Calculated properties

With rev-vdW-DF2//r2SCAN+rVV10, we obtain for H2 adsorbed on a full inhibitor layer of trimethoxy(propyl)silane (bound by Si(nPr)(OMe)3 + H* → SiC5H13O2* + CH4O; 1.8 per nm²) on TiN(111) with a full monolayer of O at the next-layer N lattice sites and 1/3 ML H bonded to O (slab cell with a surface area of 1.62 nm²) (remark: r2SCAN+rVV10 missed its lab check on layers' densities and losses) an energy change on adsorption of the intact molecule (negative if bound) of -0.10 eV.
Calculations on the reaction C12H28NSi* → CH2* + C11H26NSi* at a full inhibitor layer of (dimethylamino)dimethyl(octyl)silane (bound by SiMe2(nOct)(NMe2) → SiC12H28N* + ½ H2; 1.9 per nm²) on clean ruthenium (0001) surface (slab cell with a surface area of 1.57 nm²) with transition-state theory on optB88-vdW//r2SCAN+rVV10 (remark: r2SCAN+rVV10 missed its lab check on layers' densities and losses; some of the layer's molecules broke further as it was packed; the reference surface relaxed to a lower form; with estimated vibrations) yield an Arrhenius Ea,fwd at 250 °C of 0.35 eV, a log10[k₊ (s⁻¹)] for the forward reaction at 250 °C of 9.7 and a log10 of forward reaction events per site per second at 250 °C, disregarding the reverse reaction of 9.7.
Calculations on the reaction Ru(PhEt)(Et-chd) → Ru(PhEt)* + Et-chd (with further changes of bonds; Ru(PhEt)(Et-chd) = (1-ethyl-1,4-cyclohexadiene)(ethylbenzene)ruthenium) on OH-terminated α-cristobalite SiO2(101) (single silanols, 4.9 OH/nm²) (lateral cell area 1.63 nm², under 10 Pa of gas) with transition-state theory on HSE06-D3(BJ)//r2SCAN+rVV10 (remark: r2SCAN+rVV10 missed its lab check on sticking probabilities; a lower path may exist; other bonds change too; the saddle covers only part of the step; the saddle may be that of another motion; with estimated vibrations) yield a log10(net TOF / s⁻¹) at 150 °C, without competing reactions of -14.4, a log10(net TOF / s⁻¹) at 250 °C, without competing reactions of -12.1, a log10(net TOF / s⁻¹) at 350 °C, without competing reactions of -10.4 and a log10(net TOF / s⁻¹) at 450 °C, without competing reactions of -9.3.
With transition-state theory on HSE06-D3(BJ)//r2SCAN+rVV10, we obtain for the reaction O-H* + HfCl4 → O-HfCl3* + HCl at a full inhibitor layer of octylphosphonic acid (bound by OctPO3H2 + OH* → PC8H17O3* + H* + H2O; 5.0 per nm²) on amorphous HfO2 surface bearing 6.7 OH groups per nm² (lateral cell area 1.19 nm², under 10 Pa of gas) (remark: not checked against measurements; a surface atom is drawn up, over an unknown barrier; from a constrained structure, not a true saddle; one patch of a glass that a learned potential made; the final products' energy is unknown; the reference layer relaxed to a lower form; with estimated vibrations) a log10(net TOF / s⁻¹) at 150 °C, without competing reactions of -61.2, a log10(net TOF / s⁻¹) at 250 °C, without competing reactions of -49.7 and a log10(net TOF / s⁻¹) at 350 °C, without competing reactions of -41.9.
Calculations on tricarbonyl(cycloheptatriene)molybdenum adsorbed on a full inhibitor layer of ethanol (bound by EtOH → C2H5O* + ½ H2; 6.7 per nm²), less one molecule per cell, on bare W(110) (1.48 nm² cell, gas at 10 Pa) with transition-state theory on r2SCAN+rVV10 (remark: not checked against measurements; it binds more strongly between the inhibitors; rates may be too high at low temperature; the reference layer relaxed to a lower form; with estimated vibrations) yield a log10(θ) at adsorption-desorption equilibrium for the intact molecule, 250 °C, reactions ignored of -9.7.
With transition-state theory on optB88-vdW//r2SCAN+rVV10, we obtain for (cyclopentadienyl)trimethoxohafnium adsorbed on a full inhibitor layer of acetic acid (bound by AcOH → C2H3O2* + ½ H2; 6.7 per nm²), less one molecule per cell, on clean copper (111) surface (lateral cell area 1.48 nm², under 10 Pa of gas) (remark: not checked against measurements; with estimated vibrations) a log10(θ) at adsorption-desorption equilibrium for the intact molecule, 250 °C, reactions ignored of -6.3.